DFT results

compound; space group; case; theory; remark; result
4H-SiC; P63mc; Mg on Si's site next to Mg on Si's site, on the quasi-cubic site of Si and the quasi-cubic site of Si, net spin 2 μB at charge -2 and 1 μB at charge -3; HSE06; "the spin is unsure; the pair isn't bound at some charges; such energies were too low in their lab check"; "vertical optical emission energy, conduction band to defect, charge -2 before capture 1.35 eV; vertical excitation energy from the defect level to the CBM, initial charge state -3 1.95 eV; vertical PL energy, valence band hole captured by the defect at q = -3 1.19 eV; vertical valence-band-to-defect transition energy, initial charge -2 1.79 eV"
diamond cubic Si; -; Au–B defect pair (Au_Si–B_Si), M_tot = 1 μ_B at q = +1, M_tot = 2 μ_B at q = 0; HSE06; "the spin is unsure; such energies were too low in their lab check"; "vertical optical emission energy, conduction band to defect, charge +1 before capture 0.79 eV; vertical excitation energy from the defect level to the CBM, initial charge state 0 0.97 eV; vertical PL energy, valence band hole captured by the defect at q = 0 0.17 eV; vertical valence-band-to-defect transition energy, initial charge +1 0.35 eV"
monoclinic ZrO2; P21/c; Zr-site Au (Au_Zr), M_tot = 0 μ_B at q = +1, M_tot = 1 μ_B at q = 0; DD-r²SCAN; "one charge is never the lowest (negative U); such values missed their lab check"; vertical optical emission energy, conduction band to defect, charge +1 before capture 1.33 eV
monoclinic HfO2; -; W–vacancy defect pair (W_Hf–V_O), O site in a shell of 4 Hf, mean radius 2.20 Å, charge states +2 and +1 with net moments of 2 μB and 1 μB respectively, the +2 state being metastable; HSE06; "the host also self-traps holes; such energies were too low in their lab check"; "vertical PL energy, valence band hole captured by the defect at q = +1 2.01 eV; vertical valence-band-to-defect transition energy, initial charge +2 4.18 eV"
cubic diamond (C); -; Pt at a substitutional site (Pt_C), M_tot = 1 μ_B at q = +1, M_tot = 0 μ_B at q = 0; HSE06; "the spin is unsure; such energies were too low in their lab check"; "vertical optical emission energy, conduction band to defect, charge +1 before capture 2.54 eV; vertical excitation energy from the defect level to the CBM, initial charge state 0 3.21 eV; vertical PL energy, valence band hole captured by the defect at q = 0 2.09 eV; vertical valence-band-to-defect transition energy, initial charge +1 2.75 eV"